compound	case	functional	result
gaseous InMe3(OH2)⁻	doublet, in loosely held pieces, anion of: aquatrimethylindium	ωB97X-D3(BJ)	minimum internuclear distance r_min(In–C) 2.222 Å; d(In–O) 3.663 Å
gaseous InMe2(CF3)	-	PBE0-D3(BJ)	shortest In-C bond length (center to ligand) 2.145 Å; longest indium-carbon distance from centre to ligand 2.245 Å; IAO charge on the central In 0.96 e; q_Bader(In), central atom 1.27 e
gaseous InMeEt	name: ethyl(methyl)indium	ωB97X-D3(BJ)	shortest distance from the central indium atom to a ligand carbon atom 2.187 Å; center-to-ligand d_max(In–C) 2.198 Å; C–In–C angle 116 degrees
gaseous InMe2(vinyl)⁺	doublet, cation of: dimethyl(vinyl)indium	ωB97X-D3(BJ)	shortest distance from the central indium atom to a ligand carbon atom 2.071 Å; center-to-ligand d_max(In–C) 2.566 Å; θ_min(C–In–C) 95 degrees; maximum C-In-C angle 165 degrees
gaseous InMe2(tBu)⁺	doublet, cation of: (tert-butyl)dimethylindium	ωB97X-D3(BJ)	shortest distance from the central indium atom to a ligand carbon atom 2.095 Å; center-to-ligand d_max(In–C) 2.527 Å; θ_min(C–In–C) 101 degrees; maximum C-In-C angle 158 degrees
gaseous InMe(dmp)	name: (3-dimethylaminopropyl)(methyl)indium	ωB97X-D3(BJ)	shortest distance from the central indium atom to a ligand carbon atom 2.189 Å; center-to-ligand d_max(In–C) 2.204 Å; d(In–N) 2.423 Å; C–In–C angle 117 degrees; smallest carbon–indium–nitrogen angle 81 degrees; widest C–In–N angle 99 degrees
gaseous In(EtCp)Me2⁻	doublet, rearranged, anion of: (ethylcyclopentadienyl)dimethylindium	ωB97X-D3(BJ)	minimum internuclear distance r_min(In–C) 2.195 Å
gaseous InMe2(CH2SiMe3)⁻	doublet, anion of: dimethyl(trimethylsilylmethyl)indium	ωB97X-D3(BJ)	shortest distance from the central indium atom to a ligand carbon atom 2.227 Å; center-to-ligand d_max(In–C) 2.247 Å; θ_min(C–In–C) 107 degrees; maximum C-In-C angle 112 degrees